Calculated properties

monoclinic HfPd2CoSi4 [Pm, monoclinic] by r²SCAN -> ⟨d⟩ from the Hf site to its 14 NNs 2.949 angstrom
HfNb4 [C2/m] by r²SCAN -> ⟨d⟩ from the Hf site to its 14 NNs 3.098 angstrom